Computed values

compound & space group & case & method & remark & result \\
\hline
CoMnNi₈Pd₂ & I4mm, tetragonal & - & DFT-PBEsol & - & mean density of states in a window of roughly ±0.4 eV centred on EF 1.388 states/eV per atom; electron spin polarization in an energy window around EF -44.45 %; largest local magnetic moment (spin contribution) 3.201 Bohr magnetons \\
In2O & Fd-3m & - & PET-OMAD-S (machine-learned potential) & - & atomic volume 52.8 Å3/atom \\
CdMg₄O₆Zn & C2, monoclinic & - & DD-PBE0 & - & theoretical bandgap energy 4.38 eV \\
Ga4Al2As3Bi3 & P3m1 & +3.6% shear strain between [11-20] and [0001] & optPBE-vdW & - & strain energy Es 2.628 meV per atom; τ 0.796 GPa \\
BaBiO₆Rh & P3̄1c, trigonal & - & DFT-r2SCAN & - & atomic volume 16.2 Å3/atom \\
CGe₆PbSi₆ & Cm, monoclinic & - & DFT-r2SCAN & - & atomic volume 20.4 Å3/atom \\
MoTa₄Zr & Amm2, orthorhombic & +3% isotropic strain within the (010) plane & CHGNet 0.3.0 (machine-learned potential) & - & strain energy Es 11.62 meV per atom; mean in-plane stress σ∥ (positive = tensile) 3.385 GPa \\
NaFeAlH6 & P312 & +0.75% biaxial strain in the (0001) plane & WC & - & conduction-band effective mass 1.13 m_0 \\
tantalum(V) oxide (Ta₂O₅) & C2/m, monoclinic & uniaxial [100] strain of +2.4% & SevenNet-l3i5 (machine-learned potential) & - & strain energy Es 1.164 meV per atom; σ (uniaxial, tension positive) 0.887 GPa \\
ScAg2Zn & Fm-3m & - & DFT-PBEsol & - & formation enthalpy -0.25 eV atom⁻¹ \\
CmS2 & P21/m & -0.8% uniaxial strain along [001] & DFT-PBEsol & - & longest Cm bond length in the first coordination shell 2.887 Å; average lateral strain 0.168 % \\
Sn2BAs & Cmcm & - & SCAN+rVV10 & doubtful: it includes the strain energy of another functional's geometry & formation enthalpy 0.37 eV atom⁻¹ \\
B₂Co₃V & P6/mmm, hexagonal & - & DFT-HSE06 & - & mean density of states in a window of roughly ±0.2 eV centred on EF 0.406 states/eV per atom \\
FeRe & Pmma, orthorhombic & - & HSE12 & - & mean density of states in a window of roughly ±0.2 eV centred on EF 0.555 states/eV per atom; average band velocity magnitude at EF 5.873 10⁵ m/s \\
C₄H₆ & C2/m, monoclinic & -2.25% isotropic strain within the (001) plane & r2SCAN+D3(BJ) & - & theoretical density 1.058 g cm⁻³; average distance from each atom to its closest neighbor 1.115 Å; minimum distance from H to its nearest neighbors 1.092 Å; longest H–neighbour distance in the first coordination sphere 1.093 Å \\
CSi₇ & P4̄m2, tetragonal & uniaxial [110] strain of +3% & DFT-r2SCAN & - & atomic volume 17.6 Å3/atom \\
Ba₂CCl₂N₂ & C2/m, monoclinic & - & MACE-MPA-0 (machine-learned potential) & - & G_VRH 9.49 GPa; Young's modulus E in the Hill approximation 26.21 GPa; Hill-averaged Poisson ratio 0.380; longitudinal sound velocity vl (polycrystalline) 3.694 km s⁻¹; transverse acoustic velocity vT in polycrystalline form 1.624 km s⁻¹; Debye temperature ΘD from the average sound velocity 185.7 K \\
C₂GaNb₄P & P6̄m2, hexagonal & - & DFT-r2SCAN & - & unit-cell edge length a 3.239 Å; c lattice constant 12.40 Å; theoretical density 7.317 g cm⁻³; average distance from each atom to its closest neighbor 2.322 Å; minimum distance from C to its nearest neighbors 2.183 Å; longest C–neighbour distance in the first coordination sphere 2.234 Å \\
Hf₉NbO₃Ta₂ & P3̄m1, trigonal & - & MS0 & - & theoretical bandgap energy 0.00 eV \\
Ge₂MoNb₂ & P4/mbm, tetragonal & - & r2SCAN+D3(BJ)-ATM & - & theoretical bandgap energy 0.00 eV \\
AsC₂CdNb₄ & P6̄m2, hexagonal & - & BEEF-vdW & - & mean density of states in a window of roughly ±0.2 eV centred on EF 0.362 states/eV per atom \\
ordered Si₀.₅Ge₀.₅ & P3m1, trigonal & - & DFT-r2SCAN & - & theoretical smallest direct gap 0.990 eV \\
HfPd4Zn & F-43m & - & PET-OMat-S (machine-learned potential) & - & bulk elastic modulus 149 GPa \\
molybdic oxide (MoO₃) & Cmcm, orthorhombic & under uniaxial strain of +2% in the [100] direction, other dimensions fixed & r2SCAN+rVV10 & - & strain energy Es 7.224 meV per atom; σ (uniaxial, tension positive) 9.926 GPa \\
C₄Mo₂TaV₃ & P3̄m1, trigonal & - & DFT-r2SCAN & - & theoretical density 8.315 g cm⁻³; average distance from each atom to its closest neighbor 2.073 Å; unit-cell edge length a 3.039 Å; c lattice constant 14.33 Å; mean distance between the molybdenum site and the 3 closest atoms 2.086 Å \\
AgCl₆Mo & R3̄, rhombohedral & uniaxial [11̄00] strain of -1% & DFT-r2SCAN & - & mean density of states in a window of roughly ±0.2 eV centred on EF 0.513 states/eV per atom; electron spin polarization in an energy window around EF 100 %; largest local magnetic moment (spin contribution) 0.889 Bohr magnetons; strain energy Es 0.168 meV per atom; σ (uniaxial, tension positive) -0.267 GPa \\
Pd2Ni12CuAg & Cmmm & - & DFT-PBEsol & - & atomic volume 11.4 Å3/atom \\
Br₆HfHg₃Se₂ & P2₁/c, monoclinic & [100]–[010] shear strain: +3.38% & DFT-PBEsol & - & theoretical bandgap energy 2.13 eV \\
B1 tantalum monocarbide & - & -0.8% isotropic strain within the (001) plane & WC & - & mean density of states in a window of roughly ±0.2 eV centred on EF 0.308 states/eV per atom; average band velocity magnitude at EF 9.709 10⁵ m/s \\
Al₃CrNi₂ & P4/mmm, tetragonal & +1% isotropic strain within the (001) plane & BEEF-vdW & not the ground state & mean density of states in a window of roughly ±0.4 eV centred on EF 0.584 states/eV per atom; largest local magnetic moment (spin contribution) 2.136 Bohr magnetons \\
LiNbO3-type zinc tin trioxide & R3c, rhombohedral & uniaxial [11̄00] strain of +1.2% & DFT-HSE06 & - & atomic volume 11.3 Å3/atom \\
AlSn₃Y₁₂ & P4/mmm, tetragonal & [110]–[001] shear strain: +2.25% & DFT-r2SCAN & - & mean density of states in a window of roughly ±0.4 eV centred on EF 1.269 states/eV per atom; strain energy Es 1.498 meV per atom; τ 0.750 GPa \\